{"formula": "intermetallic MnFe2Pd2Ni7", "sg": "P-4m2, #115", "case": "point defect Pt_Pd, 1 in 8", "xc": "GGA-PBEsol", "DOS within ~0.4 eV of EF [states/eV per atom]": 0.832, "spin polarisation of the electronic states near the Fermi level [%]": -35.03, "net μ_spin per cell [μ_B]": 57.38, "max. atomic spin moment ms [μ_B]": 3.464}
{"formula": "niobium titanium carbide Nb2Ti3C5", "sg": "R-3m, #166", "case": "point defect V_C (q = 0) (site 2 of 3), 40-atom cell", "xc": "HSE06 hybrid DFT", "DOS within ~0.4 eV of EF [states/eV per atom]": 0.225}
{"formula": "Ti4InC2P", "sg": "P-6m2", "case": "Mg substituting for Ti (site 2 of 2), 1 in 16", "xc": "HSE06 hybrid DFT", "DOS within ~0.4 eV of EF [states/eV per atom]": 0.361}
{"formula": "6R-TaS2", "sg": "R3m, #160", "xc": "r2SCAN meta-GGA", "DOS within ~0.4 eV of EF [states/eV per atom]": 0.504}